Simulation summary

crystal  space group  system  method  remark  defect formation energy [eV]
Zr3Ti2Pt3  P63/mcm  neutral Zr interstitial (Zr(i)), 32-atom cell, from the pure elements  r2SCAN  -  2.9
Sc4ZrCu  P4/mmm  neutral Sc-on-Cu antisite (ScCu), 24-atom cell, from the pure elements  PBEsol  -  1.6
In3Ga2Al2P7  R3m  neutral In-on-Ga antisite (InGa) (site 2 of 2), 42-atom cell, from the pure elements  r2SCAN  -  0.2
SrPtZn  P4/nmm  neutral Pt vacancy (VPt), 24-atom cell, from the pure elements  r2SCAN+SOC  -  2.3
orthorhombic KNbO3  -  neutral F in an interstitial position (F(i)), 30-atom cell, from the pure elements  HSE06  -  1.0
BaSrAg2Zn2  P-3m1  neutral Ag vacancy (VAg), 24-atom cell, from the pure elements  optB88-vdW  doubtful: it includes the strain energy of another functional's geometry  0.8
SrAgO2  P4/mmm  neutral O vacancy (VO), 32-atom cell, from the pure elements  PBEsol  -  1.8
GaAl7As4Sb4  R3m  neutral Al-on-As antisite (AlAs) (site 4 of 4), 48-atom cell, from the pure elements  HSE06  doubtful: it includes the strain energy of another functional's geometry  3.7
Na2CuAs  Cmcm  neutral Na vacancy (VNa), 32-atom cell, from the pure elements  HSE06  doubtful: it includes the strain energy of another functional's geometry  1.9
BaRhPt2Ga4  R-3m  neutral Rh vacancy (VRh), 32-atom cell, from the pure elements  r2SCAN  -  0.6
ordered TiCl1.5I1.5  Amm2  neutral Xe in an interstitial position (Xe(i)), 32-atom cell, from the pure elements  BEEF-vdW  doubtful: it includes the strain energy of another functional's geometry  2.4
Ca3SbBr3  Pm-3m  neutral Sb interstitial (Sb(i)), 28-atom cell, from the pure elements  HSE06  doubtful: it includes the strain energy of another functional's geometry  3.2